r²SCAN+rVV10 gives the Zr3Al3C5 (0001)/Sn (101) interface a work of interfacial separation of 2.00 J/m^2, a shortest nearest-neighbour distance across the interface of 2.73 Å and a Φ(Zr3Al3C5) − Φ(Sn) of -1.32 eV.